Simulation summary

Within HSE06-D3(BJ)//r2SCAN+rVV10, the reaction O-SiMe2(OMe)* + H2O → O-SiMe2(OH)* + MeOH (co-reactant's ligand exchange; following O-H* + SiMe2(OMe)2 → O-SiMe2(OMe)* + MeOH; the grafted Si is bonded to one O of the surface) on hydroxylated α-cristobalite SiO2(101) (single silanols, 4.9 OH/nm²) (cell area 1.63 nm²) (remark: r2SCAN+rVV10 missed its lab check on barriers; a higher saddle may lie on the way) is found to have a ΔE‡ relative to the adsorbed reactants of 1.43 eV, a TS energy relative to isolated reactants of 0.65 eV and an E(TS) − E(adsorbed products) of 1.50 eV.